{"compound": "Pb2Re2O9", "space_group": "#2", "method": "r²SCAN", "density [g/cm³]": 6.36, "energy above competing phases [meV/atom]": 10, "cohesive energy [eV/atom]": 5.22}
{"compound": "Ti8CN4", "space_group": "#115", "method": "r²SCAN", "formation energy [eV/atom]": -1.44}
{"compound": "TaV3O7", "space_group": "#1", "method": "r²SCAN+U", "shear modulus [GPa]": 88, "Young's modulus [GPa]": 230}
{"compound": "Ba4PtBi2", "space_group": "I-42d", "method": "r²SCAN+rVV10", "density [g/cm³]": 7.07, "energy above competing phases [meV/atom]": 58, "cohesive energy [eV/atom]": 3.91}
{"compound": "LiSi3As3", "space_group": "Pbam", "system": "temperature: 300, mass of: Li, mass: 23.0", "method": "Boltzmann equation in r²SCAN+rVV10, with Li's mass set to 23", "share of the lattice thermal conductivity that is tunnelling between modes at 300 K by the Boltzmann equation in r2SCAN, with one element's mass changed [%]": 4.66, "share of the heat-carrying phonons' scattering that is by four-phonon collisions at 300 K by the Boltzmann equation in r2SCAN, with one element's mass changed [%]": 13.8, "free path beyond which half of the heat is carried at 300 K by the Boltzmann equation in r2SCAN, with one element's mass changed [nm]": 24.6, "lattice thermal conductivity along a at 300 K by the Boltzmann equation in r2SCAN, with one element's mass changed [W/(m K)]": 2.13, "lattice thermal conductivity along b at 300 K by the Boltzmann equation in r2SCAN, with one element's mass changed [W/(m K)]": 1.02, "lattice thermal conductivity along c at 300 K by the Boltzmann equation in r2SCAN, with one element's mass changed [W/(m K)]": 8.47}
{"compound": "SrWSiN4", "space_group": "#1", "method": "r²SCAN", "formation energy [eV/atom]": -1.09}
{"compound": "ordered Hf1.5Ti0.5NiPdGe2", "space_group": "#35", "system": "(001) slab, without spin polarization", "method": "r²SCAN", "remark": "may be polar", "surface energy [J/m2]": 1.78}
{"compound": "Hf2NH", "space_group": "#156", "method": "r²SCAN", "density [g/cm³]": 13.01, "energy above competing phases [meV/atom]": -47, "cohesive energy [eV/atom]": 6.21, "states at Fermi level [per eV per atom]": 0.17}